Calculated properties

Ca5Sn4O13 (No. 36)
functional: r²SCAN+rVV10
remark: this method missed its lab check
theoretical Eg: 3.36 eV

amorphous Si3N4 terminated with 4.3 F atoms and 4.3 NH groups per nm², etch step F2(g) → F (on a further H) + F (on a further N), with the surface's N-H parted, which frees HF (the first reaction of F2 near the Si-N back bond of (*N)3SiF), near the site: one N that starts bonded to Si at 1.74, Si at 1.77 and Si at 1.79 Å, 1.16 nm² cell
functional: RPBE//r²SCAN+rVV10
remark: not checked against measurements; its edge-sharing tetrahedra may be unusually reactive; one patch of a glass that a learned potential made; one site of one small amorphous model; the surface is metastable, as it has a lower form
reaction energy from separated reactants to product: -1.42 eV

rutile TiO2, defect pair of the H interstitial and the H interstitial, charge 0, spin 1, about C1 symmetry, nucleus: Ti with 6 O at 1.99 to 2.04 Å, 7.49 Å from the atom with the most spin
functional: r²SCAN on HSE06 geometries
remark: hardly checked against measurements for such a metal; the orbital term is left out, and may be large; in a test radical the isotropic part was over 25% off the all-electron value
A_dip(⁴⁷Ti) (A∥ = A_iso + 2A_dip): 4.05 MHz

amorphous oxide of In and Ga in the atomic ratio 3:1, O atom (of a hydroxyl; neighbours In at 2.16 Å (which has 5 O), In at 2.36 Å (7 O), In at 2.47 Å (6 O); H at 0.979 Å; 0.98 Å from the defect) at interstitial H (charge +1; as a hydroxyl; nearest metals In at 2.7 Å, In at 2.7 Å, In at 2.8 Å, In at 2.9 Å and In at 3.0 Å), broadened by 1 eV, energy scale aligned to the experimental peak of ZnO
functional: r²SCAN with a full core hole
remark: not checked against measurements; a learned potential made the glass; includes a lasting rearrangement of the glass
absolute height of the 1st of 3 peaks in the oxygen K-edge absorption spectrum: 0.98 Mb
cross section at the 2nd of 3 maxima in the O K-edge NEXAFS: 1.43 Mb
O K-edge XANES peak cross-section (peak 3 of 3): 0.39 Mb

(100)-oriented orthorhombic Hf0.5Zr0.5O2 on amorphous SiO2, O atom (bonded to 1 Si at 1.63 Å, 1 Zr at 2.05 Å and 1 Hf at 2.77 Å; 4.1 Å from the defect's centre; at the interface) at an O vacancy with added 2 H (charge 0; 0.3 Å into the amorphous SiO2 from the interface) in a stack
functional: HSE06 ΔSCF
remark: atoms' shifts narrowly missed their lab check; one small model of the interface; the alloy is an ordered stand-in; atoms move off their sites
ΔEB(O 1s) relative to the same atom in the defect-free system: -0.06 eV

AlHI2 on the Al/Cu-terminated (101) facet of the θ phase of CuAl2
functional: r²SCAN+rVV10//rev-vdW-DF2
remark: the same calculation in rev-vdW-DF2 missed its lab check
adsorption energy ΔE_ads (exothermic negative): -2.03 eV
E_form (ref. Al(s), HI(g), H2(g)): -3.48 eV

amorphous oxide of Ga and Zn in the atomic ratio 5:1, O atom (bonded to 2 Ga and 1 Zn; 2.68 Å from the defect) at an O vacancy (charge +2; the missing O was bonded to 2 Ga and 2 Zn; nearest metals Ga at 2.2 Å, Ga at 2.4 Å, Zn at 2.5 Å, Zn at 2.8 Å and Ga at 3.4 Å)
functional: r2SCAN
remark: such values missed their lab check; a learned potential made the glass
C_Q (e²qQ/h) of ¹⁷O: 6.46 MHz
EFG asymmetry parameter η: 0.24

AlN(10-10) slab with a single H adsorbed on every top-layer N and a single NH2 on every top-layer Al, band of the N-H stretch of NH bonded to Al and Hf (one mode per cell) at the reacting site after the step N-H* + N-Hf(NH2)3* → (N)2Hf(NH2)2* + NH3 (earlier: HfCl4 binds at N-H and loses Cl as HCl, then NH3 replaces the grafted group's Cl with NH2, releasing HCl (three times)), computational cell 0.9 nm² in area
functional: r²SCAN+rVV10
remark: the product may have lower forms
harm. freq.: 3537 cm^-1
0→1 transition wavenumber (Morse oscillator estimate): 3375 cm^-1
harmonic frequency ω of the deuterated analog (D for H): 2589 cm^-1

hydroxylated monoclinic HfO2(-111), with 2.3 terminal OH and 2.3 bridging OH per nm², N atom (bonded to 2 C and Sn; N-C 1.44 to 1.45 Å, N-Sn 2.07 Å) of intact adsorbed Sn(NMe2)4, coverage 0.76 per nm²
functional: PBEsol ΔSCF on r²SCAN+rVV10 geometries
remark: not checked against measurements; at best metastable, as a reacted form is lower
N 1s core-level shift (CLS) referenced to N with 2 C and one Sn as bonded neighbors in the isolated Sn(NMe2)4 molecule: -0.59 eV

surface reaction SiI2_ads → SiI_ads + I_ads on CoSi2(110), Co/Si termination
functional: harmonic transition-state theory on RPBE//rev-vdW-DF2
remark: an adsorbate has partly split
decadic logarithm of the forward rate coefficient in s⁻¹ at 200 °C: 10.2
decadic logarithm of the forward rate coefficient in s⁻¹ at 300 °C: 10.6
decadic logarithm of the forward rate coefficient in s⁻¹ at 400 °C: 10.9

clean Mo(110), band of the C-H stretch of CH2 bonded to two Mo and N (the higher in wavenumber of 2 such; one mode per cell) at the reacting site after the step NMe2* → MeN=CH2* + H* (earlier: NMe2 is adsorbed alone), computational cell 1.1 nm² in area
functional: r²SCAN+rVV10
remark: not checked against measurements; the product may have lower forms
IR intensity per cell from the dynamic dipole normal to the surface: 0.2 km/mol

gaseous GeH3(NH2), name: aminogermane
functional: binary-encounter-Bethe (BEB) theory on G0W0 levels//ωB97X-D3(BJ)
remark: this method missed its lab check
σ_max (total electron-impact ionization): 7.54 Å²

Cl interstitial in amorphous Ga2O3, where the charge -1 state is a chloride ion with Cl bound to one Ga at 2.37 Å and another at 2.46 Å, Fermi energy at the conduction band edge, relative to half a Cl2 molecule
functional: HSE06 (relaxed in HSE06)
remark: a learned potential made the glass; not checked against measurements; one site in one model; includes a lasting rearrangement of the glass
ΔEf (charge -1): -1.39 eV

gaseous CHClI, name: chloroiodomethyl radical
functional: binary-encounter-Bethe (BEB) theory on G0W0 levels//ωB97X-D3(BJ)
remark: not checked against measurements
total electron impact ionisation cross-section at 70 eV: 11.2 Å²
total electron impact ionisation cross-section at 100 eV: 10.5 Å²
total electron impact ionisation cross-section at 200 eV: 7.84 Å²
total electron impact ionisation cross-section at 500 eV: 4.40 Å²
total electron impact ionisation cross-section at 1000 eV: 2.61 Å²

Al6Re (No. 63), Cl interstitial
functional: RPBE
remark: not checked against measurements; a lower pair with a displaced host atom isn't counted; a host atom left its site as it relaxed
ΔEf relative to the most stable Cl site (Al-rich limit set by E_f = 0 for a native defect): 0.80 eV
ΔEf relative to the most stable Cl site (Re-rich limit set by E_f = 0 for a native defect): 0.00 eV
formation energy relative to the most stable Cl site, at the midpoint of the chemical potential range: 0.00 eV

Pd2Si (No. 189), Cu interstitial
functional: PBEsol on r²SCAN geometries
remark: not checked against measurements
Cu defect formation energy (reference: elemental bulk Cu): 0.45 eV

monoclinic ZrO2, Cd atom occupying a Zr lattice site, overall spin moment 0 μB when the defect charge is 0, 1 μB when it is -1
functional: HSE06
remark: one charge is never the lowest (negative U)
acceptor ionization energy (−1/0): 1.72 eV
(−1/0) acceptor level below the conduction band: 3.57 eV

HfZrO4 (No. 7), defect pair of a Sc atom occupying a Hf lattice site and an O vacancy defect, chemically ordered alloy, most stable configuration at every charge state
functional: HSE06
remark: its two charges lie on unlike sites or axes; not checked against measurements
acceptor ionization energy (−1/0): 4.27 eV
d(ET − EV)/dp, 0/-1 level: -5 meV/GPa
linear pressure coefficient of E_CBM − ε(0/-1): 16 meV/GPa

diamond cubic Si (Fd-3m), Bi on Si's site next to C on Si's site, in its lowest form at each charge
functional: HSE06
remark: a charge isn't stable at this strain
charge transition level ε(0/-1) relative to the VBM at +2% biaxial strain in the (001) plane, most favorable defect orientation: 0.817 eV

polar Pca2₁ HfO2 with cation-site Y and anion-site H fractions of 3.12% and 1.56% respectively, zero stress, one Hf31YO63H special quasirandom structure (SQS)
functional: LDA
remark: not checked against measurements
average ion-clamped dielectric constant ε∞: 5.14

cubic Y2O3 (Ia-3), vanadium (V, which isn't a vacancy) on Y's site, charge -1, spin 3/2, on the Y site with 6 O at a mean 2.28 Å, about S6 symmetry, nucleus: O with 3 Y at 2.22 to 2.28 Å and 1 V at 2.27 Å, 2.27 Å from the atom with the most spin, mean of 6 alike
functional: r²SCAN on HSE06 geometries
oxygen-17 quadrupole coupling constant (QCC): -1.87 MHz
N↑ − N↓ in the atom's Voronoi cell: 0.036 electrons

an extra Sb atom in amorphous WSi2, relaxed from the largest voids, mean over sites
functional: RPBE on r²SCAN geometries
remark: not checked against measurements; a learned potential made the glass
formation energy in the Sb-rich limit (bulk Sb reference): 1.55 eV

CH3 adsorbed on Ir(211) precovered with 1.6 (MeCp) per nm², 1.82 nm² cell
functional: rev-vdW-DF2
remark: this method missed its lab check on clean surfaces
adsorption energy ΔE_ads (exothermic negative): -2.60 eV

Hf_Ti-doped cubic SrTiO3 (Pm-3m) at 12.5% Ti-site occupancy (2.1×10^21 cm^-3), periodic charge-neutral doping, pristine r2SCAN lattice constants, SOC not included
functional: HSE06 on r²SCAN geometries
remark: not checked against measurements; forms that distort the whole host were lower
shift with doping of the lowest-lying state of the split conduction band minimum (CBM): 0.065 eV
spectral weight of the lowest CBM-derived level: 74 %
energy of the second-lowest split conduction-band-edge level in the doped crystal relative to the undoped edge: 0.478 eV
unfolding weight of the second CBM sublevel in order of increasing energy: 23 %